DFT results

r2SCAN run on GaN, substitutional bromine impurity at the nitrogen site (Br(N)), in the q = +2 charge state finished: Br displacement from the ideal lattice site = 0.07 Å